Calculated properties

Formula  Method  Remark  Allen-Feldman thermal conductivity (600 K) [W/(m K)]
amorphous Si62La38 oxide  r²SCAN+rVV10  a learned potential made the glass; this method failed its lab check; its conductivities tend to be low  0.739
amorphous B–C–N (26 at.% B, 65 at.% C and 9 at.% N, ρ = 2.812 g/cm³)  r²SCAN+rVV10  a learned potential made the glass; this method failed its lab check; its conductivities tend to be low  3.09